DFT results

GaAl5As6 [P-4m2], neutral Ga-on-Al antisite (site 2 of 3), 48-atom cell | r2SCAN | 50th-percentile optical transition energy 4.806 eV
Sc$_3$Te$_4$ [P$\bar{1}$], phosphorus-for-tellurium substitution (4-fold site), 1 out of 20 | HSE06 | N(E) within ~0.4 eV of E$_F$ 0.348 states/eV per atom
Hf$_3$TiN$_4$ [Cmmm], zirconium-for-hafnium substitution (site 2 of 2), with 8.33% zirconium | r2SCAN | cell length a 6.303 Å | lattice parameter b 8.924 Å | unit-cell edge length c 3.158 Å | average distance from the dopant site to its 6 nearest neighbors 2.288 Å | ΔV/V (per-atom volumes) 0.254 %
(0 1 0) YSc$_2$CuAl$_3$Ge$_2$ surface [Amm2], 17.7 Å thin film | PBEsol | E$_{vac}$ − E$_F$ 3.45 eV
(1 1 0) CaCuO$_2$ surface [Cmmm], 13.5 Å thin film | PBEsol | E$_{vac}$ − E$_F$ 5.85 eV
BaMgAl [P4/nmm] | r2SCAN | V/N 32.5 Å³ per atom
Sb4S2SeTe3 [P1], Br substituting for Se, 1 in 4 | HSE06+D3(BJ) (remark: doubtful) | energy of substitution 0.13 eV
GaAl5P4As2 [P3m1] | r2SCAN | cell length a 3.919 Å | unit-cell edge length c 19.19 Å